Simulation summary

Crystal, System, Functional, Remark, Result
"Be and Ge co-doped wurtzite AlN (4.17% and 4.17% of cation sites, respectively)", "zero stress, one Al44Be2Ge2N48 SQS supercell, coherent switching path through the planar layered-hexagonal structure", GGA-PBEsol, not checked against measurements, polarization reversal barrier 214.0 meV per formula unit; total energy change on polarization reversal with the dopant configuration frozen 0.3 meV per formula unit; half the switched polarization along c 135.1 μC/cm²
polar orthorhombic (Pca21) HfO2 with La on 6.25% of the cation sites and Nb on 6.25% of the cation sites, "(001) film at -2% biaxial strain, one quasi-random Hf28La2Nb2O64 cell, uniform polarization reversal with oxygen crossing the cation planes, through Pbcm", DFT-LDA, not checked against measurements, polarization reversal barrier 132.2 meV per formula unit; total energy change on polarization reversal with the dopant configuration frozen 1.3 meV per formula unit; half the switched polarization along c 68.4 μC/cm²
polar orthorhombic (Pca21) Hf0.5Zr0.5O2 with Sc on 12.5% of the cation sites and Mo on 6.25% of the cation sites, "stress-free, one quasi-random Hf13Zr13Sc4Mo2O64 cell, uniform polarization reversal with oxygen crossing the cation planes, through Pbcm", GGA-PBEsol, not checked against measurements, polarization reversal barrier 158.3 meV per formula unit; total energy change on polarization reversal with the dopant configuration frozen 0.8 meV per formula unit; half the switched polarization along c 71.4 μC/cm²
polar orthorhombic (Pca21) ZrO2 with Al on 6.25% of the cation sites and Ta on 6.25% of the cation sites, "(001) film at 0% biaxial strain, one quasi-random Zr28Al2Ta2O64 cell, uniform polarization reversal with the polar and spacer layers swapping roles", HSE06 on r2SCAN+rVV10 geometries, not checked against measurements, polarization reversal barrier 16.5 meV per formula unit
"polar orthorhombic (Pca21) Hf0.5Zr0.5O2 with Mg on 3.12% of the cation sites, compensating vacancies on 1.56% of the O sites and uncompensated vacancies on 1.56% of the O sites", "stress-free, one quasi-random Zr16Hf15MgO62 cell, uniform polarization reversal through the tetragonal structure", r²SCAN, not checked against measurements, polarization reversal barrier 51.4 meV per formula unit; total energy change on polarization reversal with the dopant configuration frozen 13.8 meV per formula unit; half the switched polarization along c 48.3 μC/cm²
polar orthorhombic (Pca21) Hf0.75Zr0.25O2 with Sc on 6.25% of the cation sites and compensating vacancies on 1.56% of the O sites, "stress-free, one quasi-random Hf23Zr7Sc2O63 cell, uniform polarization reversal through the tetragonal structure", HSE06 on r2SCAN+rVV10 geometries, not checked against measurements, polarization reversal barrier 53.9 meV per formula unit
"ZrO2:(Ba,W) in the polar Pca2₁ phase, on 3.12% and 3.12% of cation sites respectively", "fully relaxed, one Zr30BaWO64 SQS, lowest unconstrained polarization switching pathway found for 32 f.u.", HSE06 on r2SCAN+rVV10 geometries, not checked against measurements, polarization reversal barrier 9.5 meV per formula unit
wurtzite AlN with Ca on 16.7% of the cation sites and Zr on 16.7% of the cation sites, "(0001) film at -1% biaxial strain, one quasi-random Al32Ca8Zr8N48 cell, lowest unconstrained path found for polarization reversal in 48 formula units", HSE06 on r2SCAN+rVV10 geometries, not checked against measurements, polarization reversal barrier 21.1 meV per formula unit